Computed values

α-cristobalite SiO<sub>2</sub>(101) with a single-silanol density of 4.9 nm⁻², band of the O-H stretch of weakly hydrogen-bonded OH bonded to Si (one mode per cell) at the reacting site before the step O-H* + Si(nPr)Cl3 → O-Si(nPr)Cl2* + HCl, 1.6 nm² cell; r²SCAN+rVV10; mean internuclear distance r of the bonds taking part in the stretch 0.968 angstrom; Cartesian IFC between the bonded atoms in the bond direction 47.1 eV/Å²; HB length (H...O) 2.30 angstrom
(0001) surface of β-Si<sub>3</sub>N<sub>4</sub> bearing 6.0 NH<sub>2</sub> and 6.0 NH per square nanometer, band of the N-H stretch of hydrogen-bonded NH bonded to two Si (the lower in wavenumber of 2 such; one mode per cell) at the reacting site after the step N-H* + SiMe3Cl → N-SiMe2Cl* + CH4, 1.5 nm² cell; r²SCAN+rVV10 (remark: the product may have lower forms); mean internuclear distance r of the bonds taking part in the stretch 1.032 angstrom; Cartesian IFC between the bonded atoms in the bond direction 33.1 eV/Å²; HB length (H...N) 1.83 angstrom
clean, 2×1-reconstructed (001) face of silicon, band of the Si-H stretch of SiH bonded to Ge and two Si (one mode per cell) at the reacting site after the step Si2H6(g) → Si2H5* + H* (at the two atoms of one dimer (bare Si and bare Ge)), 2.4 nm² cell; DFT-PBEsol (remark: the product may have lower forms); mean internuclear distance r of the bonds taking part in the stretch 1.508 angstrom
hydroxylated m-HfO<sub>2</sub>(-111) with 2.3 terminal and 2.3 bridging OH groups per nm², band of the symmetric Mo-O stretch of O bonded to Hf and Mo (mixed with the skeletal bend at Hf bonded to seven O; one mode per cell) at the reacting site after the step O-H* + MoO2Cl2 → O-MoO2Cl* + HCl, 1.3 nm² cell; r²SCAN+rVV10 (remark: the product may have lower forms); mean internuclear distance r of the bonds taking part in the stretch 1.761 angstrom; Cartesian IFC between the bonded atoms in the bond direction 33.4 eV/Å²; contribution of the assigned motion to the band 72 %
OH-terminated α-Al<sub>2</sub>O<sub>3</sub>(0001) with 15.3 bridging OH nm⁻², band of the O-H stretch of hydrogen-bonded OH bonded to two Al (the highest in wavenumber of 4 such; one mode per cell) at the reacting site before the step O-H* + O-MoF5* → (O)2MoF4* + HF (earlier: MoF6 binds at O-H and loses F as HF), 1.4 nm² cell; r²SCAN+rVV10; mean internuclear distance r of the bonds taking part in the stretch 0.958 angstrom; Cartesian IFC between the bonded atoms in the bond direction 50.3 eV/Å²; HB length (H...F) 1.98 angstrom
saturated AlN(10-10) with one Al–NH<sub>2</sub> bond per topmost Al and one N–H bond per topmost N, band of the free N-H stretch of hydrogen-bonded NH2 bonded to Al (one mode per cell) at the reacting site after the step N-H* + HfCl4 → N-HfCl3* + HCl, 0.9 nm² cell; rev-vdW-DF2 (remark: the product may have lower forms); mean internuclear distance r of the bonds taking part in the stretch 1.020 angstrom